Calculated properties

compound, space group, system, functional, remark, result
Cr4Al13Si4, I-4m2, "Ni substituting for Si, 1 in 8", GGA-PBEsol, -, mean density of states in a window of roughly ±0.4 eV centred on E_F 0.398 states/eV per atom; cell spin magnetic moment 0.000 μ_B; largest on-site spin moment 0.000 μ_B
Mg6Ga5Al, Immm, -, optB88-vdW, -, mean density of states in a window of roughly ±0.4 eV centred on E_F 0.347 states/eV per atom
Pt8In2P, Cmmm, -, GGA-PBEsol, -, mean density of states in a window of roughly ±0.4 eV centred on E_F 0.456 states/eV per atom
Nb3Ru, P4/mmm, "Sc substituting for Nb (next to 8 Nb), 1 in 24", GGA-PBEsol, -, mean density of states in a window of roughly ±0.4 eV centred on E_F 0.661 states/eV per atom
Ba3Ti2O6, I4/mmm, "Sn_Ti, 1 out of 6", HSE, "doubtful: the average over energy may be far from the value at the Fermi level itself, and can even change the other way", mean density of states in a window of roughly ±0.4 eV centred on E_F 0.143 states/eV per atom
RbVSe2, Fddd, "neutral v_V (site 2 of 2), 32-atom simulation cell", GGA-PBEsol, -, mean density of states in a window of roughly ±0.4 eV centred on E_F 0.423 states/eV per atom; spin polarisation near the Fermi level -19.15 %; cell spin magnetic moment 2.985 μ_B; largest on-site spin moment 0.642 μ_B
TaNbMoMn, F-43m, "neutral Mn_Mo, 32-atom simulation cell", HSE, -, mean density of states in a window of roughly ±0.4 eV centred on E_F 0.583 states/eV per atom
SrAu11Cu, P-1, "neutral H interstitial, 26-atom cell", LDA, -, mean density of states in a window of roughly ±0.4 eV centred on E_F 0.256 states/eV per atom
MnCo3Se4, P-43m, -, GGA-PBEsol, -, mean density of states in a window of roughly ±0.4 eV centred on E_F 0.880 states/eV per atom; spin polarisation near the Fermi level -4.64 %; largest on-site spin moment 1.354 μ_B
Cr3Si-type Nb3Rh, -, -, LDA, -, mean density of states in a window of roughly ±0.4 eV centred on E_F 0.913 states/eV per atom
CaLaFe2O6, Pmn21, "Y substituting for La, 1 in 4", HSE, doubtful: the cell isn't fully relaxed, mean density of states in a window of roughly ±0.4 eV centred on E_F 0.094 states/eV per atom; spin polarisation near the Fermi level 100 %; cell spin magnetic moment 36 μ_B; largest on-site spin moment 3.924 μ_B
Ni3Si, Pm-3m, "Be_Ni, 1 out of 24", r²SCAN+rVV10, -, mean density of states in a window of roughly ±0.4 eV centred on E_F 0.444 states/eV per atom
Ca3Ir2B, C2/c, -, HSE, -, mean density of states in a window of roughly ±0.4 eV centred on E_F 0.365 states/eV per atom
Ir2NiCu2Al3, Cmm2, "neutral Ir-on-Cu antisite, 32-atom cell", r²SCAN+rVV10, -, mean density of states in a window of roughly ±0.4 eV centred on E_F 0.483 states/eV per atom
TiMo5PtAl, Pmm2, "neutral Pt-on-Ti antisite, 32-atom cell", HSE12, "doubtful: the average over energy may be far from the value at the Fermi level itself, and can even change the other way", mean density of states in a window of roughly ±0.4 eV centred on E_F 0.542 states/eV per atom
MgCr4S8, R-3m, "Fe_Cr (site 2 of 2), 1 out of 8", HISS, -, mean density of states in a window of roughly ±0.4 eV centred on E_F 0.077 states/eV per atom; spin polarisation near the Fermi level 83.70 %; cell spin magnetic moment 20 μ_B; largest on-site spin moment 2.997 μ_B
C15 TaV2, Fd-3m, -, r²SCAN+SOC, -, mean density of states in a window of roughly ±0.4 eV centred on E_F 1.258 states/eV per atom
Fe6Ga2B, P31m, "Cd_Ga, 1 out of 6", HSE, -, mean density of states in a window of roughly ±0.4 eV centred on E_F 0.273 states/eV per atom; spin polarisation near the Fermi level -30.28 %; cell spin magnetic moment 49.33 μ_B; largest on-site spin moment 3.103 μ_B
SrCaAuAl, Amm2, "neutral Al_Sr, 24-atom simulation cell", r²SCAN, -, mean density of states in a window of roughly ±0.4 eV centred on E_F 0.616 states/eV per atom
YPdGa2, Cmcm, "Cd substituting for Ga, 1 in 16", r²SCAN, -, mean density of states in a window of roughly ±0.4 eV centred on E_F 0.417 states/eV per atom
FeCoNiAl, F-43m, "neutral Ni_Al, 32-atom simulation cell", GGA-PBEsol, -, mean density of states in a window of roughly ±0.4 eV centred on E_F 0.922 states/eV per atom; spin polarisation near the Fermi level -56.99 %; largest on-site spin moment 2.767 μ_B
Pt3TaTeSe7, Pm, -, LDA, -, mean density of states in a window of roughly ±0.4 eV centred on E_F 0.375 states/eV per atom
TiCuSb, I4/mmm, "neutral Cu_i, 30-atom simulation cell", BEEF-vdW, -, mean density of states in a window of roughly ±0.4 eV centred on E_F 0.670 states/eV per atom
HfTi4MoN6, C2/m, -, GGA-PBEsol, -, mean density of states in a window of roughly ±0.4 eV centred on E_F 0.399 states/eV per atom
ScAg2Sb, P4/mmm, "Nb_Sc, 1 out of 8", HSEsol, -, mean density of states in a window of roughly ±0.4 eV centred on E_F 0.257 states/eV per atom
Sc5Si2Te2, Cmce, -, HSE, -, mean density of states in a window of roughly ±0.4 eV centred on E_F 0.651 states/eV per atom
W3GeSi5, Fmm2, "neutral Ge_W (next to 3 Ge and 7 Si), 27-atom simulation cell", optB86b-vdW, -, mean density of states in a window of roughly ±0.4 eV centred on E_F 0.231 states/eV per atom
MgWRh6, P4/mmm, -, r²SCAN+SOC, -, mean density of states in a window of roughly ±0.4 eV centred on E_F 0.799 states/eV per atom
VSnO2, R-3m, "Bi_Sn, 1 out of 7", GGA-PBEsol, -, mean density of states in a window of roughly ±0.4 eV centred on E_F 0.719 states/eV per atom; spin polarisation near the Fermi level 83.42 %; cell spin magnetic moment 12.94 μ_B; largest on-site spin moment 1.530 μ_B
BaPd5Au7, C2, "neutral V_Au (next to 8 Au, 1 Ba and 5 Pd), 26-atom simulation cell", optB88-vdW, -, mean density of states in a window of roughly ±0.4 eV centred on E_F 0.531 states/eV per atom
CaTi2O4, Cmcm, "Se_O (next to 2 Ca and 3 Ti), 1 out of 24", LDA, -, mean density of states in a window of roughly ±0.4 eV centred on E_F 0.446 states/eV per atom
MoSi2, Pnma, "Re_Mo, x_Re = 12.5%", HSE, -, mean density of states in a window of roughly ±0.4 eV centred on E_F 0.092 states/eV per atom